Computed values

At the GGA-PBEsol level, MgCuZn2O4 (space group I-42m) (at the lattice parameters of MgCdZn2O4) shows a magnetization M of 0.12 μB per atom.
At the r²SCAN level, ScGaAl2As4 (space group C2/m) shows a cell volume per atom of 19.1 Å^3/atom.